According to ωB97M-V//r2SCAN+rVV10, the reaction YCl3(CH3CN)* + CH3CN(g) → YCl3(CH3CN)2* at a top Y atom (originally bonded to 5 O) on clean Y₂O₃(111) slab with the bixbyite structure (lateral cell area of 1.94 nm²) (remark: not checked against measurements; a state may be metastable) has a reaction energy of the ligand's uptake of -0.44 eV.
According to r2SCAN+rVV10, antipolar Hf₀.₅Zr₀.₅O₂ (orthorhombic, Pbca, No. 61) with site occupancies of 12.5% Ta (cation) and 6.25% N (anion) (fully relaxed, single Hf₁₄Zr₁₄Ta₄O₆₀N₄ SQS) (remark: not checked against measurements) has a shortest edge of the pseudocubic cell of 4.993 Å, a middle edge of the pseudocubic cell of 5.058 Å and a longest edge of the pseudocubic cell of 5.224 Å.
At the PBEsol on r2SCAN geometries level, dissolved Ge in ditantalum nitride (Ta₂N) [P-31m] (chemical-potential range limited by precipitation of the pure elements or by vacancies forming spontaneously, without other compounds as competing phases) (remark: not checked against measurements; a lower, disordered structure isn't counted; this route is in doubt) shows an equilibrium activation energy of diffusion as an interstitial, from its most stable site (Ta-rich) of 3.87 eV and an equilibrium activation energy of diffusion as an interstitial, from its most stable site (N-rich) of 5.37 eV.
According to DFT (r2SCAN), a Zn atom (bonded to 4 O; 3.43 Å from the defect) at an O vacancy holding one H (charge -1; as H on metal; the missing O was bonded to 3 In and 1 Zn; nearest metals In at 2.2 Å, In at 2.2 Å, Zn at 2.3 Å, In at 2.3 Å and In at 3.1 Å) in amorphous oxide of In and Zn in the atomic ratio 1:2 (remark: such values missed their lab check; a learned potential made the glass; it may ionize in a larger cell; metals trap two of the electrons, and in HSE06 such forms are almost never as stable as charge +1) has a quadrupole coupling C_Q of ⁶⁷Zn of -25.8 MHz and a field-gradient asymmetry η of 0.63.
According to DFT (r2SCAN), a Zn atom (bonded to 4 O; 3.88 Å from the defect) at an O vacancy (charge 0; the missing O was bonded to 2 In and 1 Ga; nearest metals In at 1.6 Å, Ga at 1.7 Å, In at 2.2 Å, In at 3.1 Å and Zn at 3.5 Å) in amorphous In-Ga-Zn oxide (In:Ga:Zn = 3:1:1) (remark: such values missed their lab check; a learned potential made the glass) has a quadrupole coupling C_Q of ⁶⁷Zn of 22.0 MHz and a field-gradient asymmetry η of 0.63.
According to harmonic transition-state theory on r2SCAN+rVV10//rev-vdW-DF2, the reaction Rh(hfac)(CO)2* → Rh(CO)2* + hfac* on Rh(211) precovered with 10.1 H per nm² (1.78 nm² cell, hfac: hexafluoroacetylacetonate) (remark: the same calculation in rev-vdW-DF2 missed its lab check on clean surfaces' barriers; the barrier may be far too high, as the path may not begin at the reactant's lowest pose; DFT didn't follow the whole path; the slab's lower magnetic state isn't used; may be too fast, as any rise to the separated fragments isn't counted) has a log10 of the forward rate constant in s⁻¹ (200 °C) of 1.3, a log10 of the forward rate constant in s⁻¹ (300 °C) of 3.5, a log10 of the forward rate constant in s⁻¹ (400 °C) of 5.1 and a log10 of the reaction probability per collision from the gas (300 °C, if the layer doesn't block it) of 0.0.
According to hybrid DFT (HSE06), K on Ga's site in Ga7AlAs8 [F-43m] (an ordered alloy, on the 24g site with 4 As neighbours at a mean 2.46 Å) (remark: spin-orbit coupling matters here, and is left out) has a transition level above valence band (0/-1) of 0.54 eV, a transition level below conduction band (0/-1) of 0.95 eV, a transition level above valence band (-1/-2) of 0.80 eV and a transition level below conduction band (-1/-2) of 0.69 eV.
At the DFT (r2SCAN) level, an interstitial hydrogen atom in cobalt disilicide (CoSi₂) [Fm-3m] (alternative low-energy configuration, H coordinated to 2 Si and 2 Co, 1.33 Å from the closest Si site of the defect-free lattice) shows a shortest H-Si distance of 1.63 Å and a shortest H-Co distance of 1.75 Å.
At the DFT (r2SCAN) level, diffusion of the O self-interstitial along the (01-12) twin boundary in corundum Al2O3 (charge 0) (remark: this method missed its lab check) shows a segregation energy from the same defect in bulk Al2O3 (negative if bound) of -0.82 eV.
At the DFT (r2SCAN) level, an In atom (neighbours O at 2.08, 2.09, 2.12, 2.14 and 2.22 Å; nearest metal Zn at 2.96 Å) in amorphous In-Ga-Zn oxide (In:Ga:Zn = 1:1:4) (defect-free, quenched sample 5) (remark: not checked against measurements; a learned potential made the glass) shows an initial-state In 1s binding-energy shift (relative to its element's mean in the defect-free film) of -0.02 eV.
According to r2SCAN+rVV10, a tetragonal P4mm PbZr₀.₅Ti₀.₅O₃(001) slab between two Co-terminated CoAl(001) contacts held at the same potential (17 cation planes thick, ending in (Zr,Ti)O2, ordered alloy, CsCl-type CoAl strained to fit the film, abrupt single-domain model, planes counted from the interface that the polarization points away from) (remark: not checked against measurements) has a mean cation Bader charge in cation plane 1 of 2.37 e, a mean cation Bader charge in cation plane 2 of 1.41 e, a mean cation Bader charge in cation plane 3 of 2.46 e, a mean cation Bader charge in cation plane 4 of 1.40 e, a mean cation Bader charge in cation plane 5 of 2.46 e and a mean cation Bader charge in cation plane 6 of 1.40 e.
At the DFT (r2SCAN) level, ruthenium substituting for nickel at the coincidence interface of NiAl(110) with body-centered cubic tantalum (110) (replacing the most compressed Ni, coverage one solute atom per 0.70 nm², 2:3 matching of surface cells, rotation 0°, Ta strain 0.1% and 0.1%) (remark: not checked against measurements; an idealized interface, with no sites tried inside the Ta) shows a segregation energy from a substitutional site in bulk NiAl (negative if bound) of -0.05 eV.
According to DFT (r2SCAN), a free-standing 2 nm thick (101) film of Al3Zr [I4/mmm] (D023 structure, 41 atomic layers, both faces Al-terminated and cut 0.49 Å above the next Al layer) (remark: not checked against measurements) has an excess energy over the bulk crystal (0 K, surplus atoms referred to Al metal) of 0.206 eV/atom and an excess energy per nominal surface area (0 K, surplus atoms referred to Al metal) of 1.91 J/m².
At the PBE0-D3(BJ) on r2SCAN+rVV10 geometries level, the reaction Si-N + HCl → Si-Cl + H-N of one molecule with one Si-N bond in amorphous Si₅₂N₅₆H₁₆ (a model of Si-rich SiN:H at 13 at.% H concentration) (at one 1.73 Å bond picked as typical, with the attacked Si bonded to 1 H, 2 N and 1 Si, and the leaving N to 3 Si at angles of 108° and 127° to the bond) (remark: the glass is a bond-switching model; the attacked bond doesn't fully break) shows a calculated gap of the cell at Γ (in the product) of 3.91 eV.
At the LC-ωPBE-D3(BJ)/SMD//B3LYP-D4 level, the aqueous cleavage of the Si-Br bond of Si(SiH3)3-Br (a cluster model of silicon after a halogen's etch) by OH⁻ (3 further explicit waters, etchant at 1 mol/L, direct path with no adduct) (remark: this method missed its lab check; rough, as its top isn't a saddle) shows a Gibbs energy barrier at 25 °C (largest rise from the reactants or any minimum reached first) of 34.2 kJ/mol and a log10 of the Eyring rate per bond in s⁻¹ (25 °C, 1 mol/L of etchant) of 6.8.
According to r2SCAN+rVV10, a surface O atom (bonded to 3 Zn, and to Ti of the adsorbate; 1.1 Å below the adsorbate-free surface's top heavy atom; one of 3 alike) beside the adsorbed product of the step TiCl3* → TiCl2* + Cl* (earlier: TiCl4 dissociates at its bond to Cl) on bare wurtzite ZnO(10-10) (coverage 0.75 per nm²) (remark: the product may have lower forms) has a shortest bond length O-Zn of 1.97 Å, a longest bond length O-Zn of 2.11 Å and a bond length O-Ti (to the adsorbate) of 1.93 Å.